First-principles data

crystal	symmetry	method	remark	result
hexagonal Os2B3	#194	PET-OMAD-S (machine-learned potential)	-	Voigt–Reuss–Hill shear modulus 191.6 GPa; isotropic Young's modulus in the Voigt–Reuss–Hill (VRH) scheme 481.5 GPa; second-order elastic constant C11 505.9 GPa; second-order elastic constant C12 174.6 GPa; second-order elastic constant C13 227.2 GPa; second-order elastic constant C33 779.7 GPa
tetragonal Ba4Sn3O10	#139	PBEsol	-	Voigt–Reuss–Hill shear modulus 73.17 GPa; isotropic Young's modulus in the Voigt–Reuss–Hill (VRH) scheme 184.9 GPa; second-order elastic constant C11 242.5 GPa; second-order elastic constant C12 70.10 GPa; second-order elastic constant C13 77.76 GPa
triclinic Ta4W4TiRu	#2	PET-OMat-S (machine-learned potential)	-	Voigt–Reuss–Hill shear modulus 82.69 GPa; isotropic Young's modulus in the Voigt–Reuss–Hill (VRH) scheme 221.7 GPa; ω_max(Γ) of the simulation cell 264.5 1/cm; formation energy referenced to the C2/m phases of Ta2W2Ru and Ta2W2Ti -76.38 meV per atom; Voigt-Reuss-Hill Poisson ratio ν_VRH 0.340; speed of sound (longitudinal, polycrystalline) 4.621 km/s
defect zinc-blende Si3P4	-	PET-OMAD-S (machine-learned potential)	-	Voigt–Reuss–Hill shear modulus 52.31 GPa; isotropic Young's modulus in the Voigt–Reuss–Hill (VRH) scheme 126.3 GPa; second-order elastic constant C11 119.8 GPa; second-order elastic constant C12 48.01 GPa; second-order elastic constant C44 67.32 GPa; Voigt-Reuss-Hill Poisson ratio ν_VRH 0.207
Ti2Ni3	C2/m	SevenNet-l3i5 (machine-learned potential)	-	Voigt–Reuss–Hill shear modulus 51.51 GPa; isotropic Young's modulus in the Voigt–Reuss–Hill (VRH) scheme 142.6 GPa; Voigt-Reuss-Hill Poisson ratio ν_VRH 0.385; speed of sound (longitudinal, polycrystalline) 6.247 km/s; transverse acoustic velocity v_T in polycrystalline form 2.706 km/s; θ_D^el 388.7 K
rhombohedral lead hafnate (PbHfO3)	#161	PET-OMAD-S (machine-learned potential)	-	Voigt–Reuss–Hill shear modulus 61.11 GPa; isotropic Young's modulus in the Voigt–Reuss–Hill (VRH) scheme 157.0 GPa; second-order elastic constant C11 229.4 GPa; second-order elastic constant C12 104.9 GPa; second-order elastic constant C13 66.72 GPa; second-order elastic constant C33 176.9 GPa
tetragonal Li2CuBiS4	#121	HSE06	-	Voigt–Reuss–Hill shear modulus 18.34 GPa; isotropic Young's modulus in the Voigt–Reuss–Hill (VRH) scheme 47.88 GPa; second-order elastic constant C11 58.38 GPa; second-order elastic constant C12 40.66 GPa; second-order elastic constant C13 30.40 GPa; second-order elastic constant C33 52.61 GPa
monoclinic Fe2Pt3Mn	#12	PET-OMat-S (machine-learned potential)	not the ground state	Voigt–Reuss–Hill shear modulus 69.97 GPa; isotropic Young's modulus in the Voigt–Reuss–Hill (VRH) scheme 183.8 GPa; Voigt-Reuss-Hill Poisson ratio ν_VRH 0.313; speed of sound (longitudinal, polycrystalline) 4.208 km/s; transverse acoustic velocity v_T in polycrystalline form 2.193 km/s; θ_D^el 301.0 K
rhombohedral CsRbK2ZnAs2	#160	MACE-MPA-0 (machine-learned potential)	-	Voigt–Reuss–Hill shear modulus 5.90 GPa; isotropic Young's modulus in the Voigt–Reuss–Hill (VRH) scheme 15.30 GPa; second-order elastic constant C11 23.42 GPa; second-order elastic constant C12 6.74 GPa; second-order elastic constant C13 7.42 GPa; second-order elastic constant C33 22.31 GPa
monoclinic Ba3SiSe2S2O	#8	PBEsol	-	Voigt–Reuss–Hill shear modulus 16.56 GPa; isotropic Young's modulus in the Voigt–Reuss–Hill (VRH) scheme 43.32 GPa; ω_max(Γ) of the simulation cell 849.1 1/cm; formation energy referenced to the R3m phases of Ba3SiS4O and Ba3SiSe4O -4.196 meV per atom; Voigt-Reuss-Hill Poisson ratio ν_VRH 0.308; speed of sound (longitudinal, polycrystalline) 3.670 km/s
tetragonal MgLiAgTiSe4	#82	PET-MAD-S 1.6 (machine-learned potential)	-	Voigt–Reuss–Hill shear modulus 10.60 GPa; isotropic Young's modulus in the Voigt–Reuss–Hill (VRH) scheme 29.19 GPa; second-order elastic constant C11 50.56 GPa; second-order elastic constant C12 34.62 GPa; second-order elastic constant C13 35.00 GPa; second-order elastic constant C33 45.99 GPa
tetragonal SrBe2PAs	#107	PBEsol	-	Voigt–Reuss–Hill shear modulus 37.55 GPa; isotropic Young's modulus in the Voigt–Reuss–Hill (VRH) scheme 95.68 GPa; second-order elastic constant C11 172.5 GPa; second-order elastic constant C12 11.95 GPa; second-order elastic constant C13 36.52 GPa
orthorhombic ScInZr2N4	#65	MACE-MPA-0 (machine-learned potential)	-	Voigt–Reuss–Hill shear modulus 104.1 GPa; isotropic Young's modulus in the Voigt–Reuss–Hill (VRH) scheme 265.6 GPa; Voigt-Reuss-Hill Poisson ratio ν_VRH 0.276; speed of sound (longitudinal, polycrystalline) 7.046 km/s; transverse acoustic velocity v_T in polycrystalline form 3.919 km/s; θ_D^el 564.5 K
trigonal BaCaAu2P2	#164	PET-MAD-S 1.6 (machine-learned potential)	-	Voigt–Reuss–Hill shear modulus 38.44 GPa; isotropic Young's modulus in the Voigt–Reuss–Hill (VRH) scheme 96.49 GPa; second-order elastic constant C11 142.3 GPa; second-order elastic constant C12 47.09 GPa; second-order elastic constant C13 34.77 GPa; second-order elastic constant C33 91.03 GPa
AlInF4	C2/c	PET-MAD-S 1.6 (machine-learned potential)	-	Voigt–Reuss–Hill shear modulus 20.67 GPa; isotropic Young's modulus in the Voigt–Reuss–Hill (VRH) scheme 53.78 GPa; Voigt-Reuss-Hill Poisson ratio ν_VRH 0.301; speed of sound (longitudinal, polycrystalline) 4.000 km/s; transverse acoustic velocity v_T in polycrystalline form 2.134 km/s; θ_D^el 299.7 K
trigonal In4P2AsSb	#156	LDA	-	Voigt–Reuss–Hill shear modulus 26.42 GPa; isotropic Young's modulus in the Voigt–Reuss–Hill (VRH) scheme 69.04 GPa; second-order elastic constant C11 96.01 GPa; second-order elastic constant C12 46.08 GPa; second-order elastic constant C13 33.76 GPa; second-order elastic constant C33 117.0 GPa